Calculated properties

At the r2SCAN meta-GGA level, ScHfGa6 (space group P4/mmm) shows a reflectance (450 nm) of 66 %, a reflectance (550 nm) of 61 %, a reflectance (633 nm) of 60 % and a reflectance (650 nm) of 60 %.
At the r2SCAN meta-GGA level, CrNi9Ge2 (space group P4/mmm) shows a reflectance (450 nm) of 59 %, a reflectance (550 nm) of 64 %, a reflectance (633 nm) of 68 % and a reflectance (650 nm) of 69 %.
According to r2SCAN meta-GGA, YNi2Al2 (space group P4/nmm, No. 129) has a reflectance (450 nm) of 49 %, a reflectance (550 nm) of 58 %, a reflectance (633 nm) of 61 % and a reflectance (650 nm) of 61 %.
According to r2SCAN+rVV10, La6P3OS2 (space group C2/m, No. 12) has a reflectance (450 nm) of 27 %, a reflectance (550 nm) of 23 %, a reflectance (633 nm) of 13 % and a reflectance (650 nm) of 11 %.
At the r2SCAN meta-GGA level, Hf3Zr3CuSb2 (space group P-62m) shows a reflectance (450 nm) of 45 %, a reflectance (550 nm) of 52 %, a reflectance (633 nm) of 50 % and a reflectance (650 nm) of 50 %.
According to r2SCAN+rVV10, Cs2CaYbP2 (space group P-4m2, No. 115) has a reflectance (450 nm) of 27 %, a reflectance (550 nm) of 22 %, a reflectance (633 nm) of 18 % and a reflectance (650 nm) of 18 %.
At the r2SCAN+rVV10 level, BaLaCl4 (space group C2/c, No. 15) shows a reflectance (450 nm) of 12 %, a reflectance (550 nm) of 16 %, a reflectance (633 nm) of 19 % and a reflectance (650 nm) of 19 %.
According to r2SCAN meta-GGA, Sc2Pt3In2 (space group C2/m, No. 12) has a reflectance (450 nm) of 49 %, a reflectance (550 nm) of 51 %, a reflectance (633 nm) of 53 % and a reflectance (650 nm) of 53 %.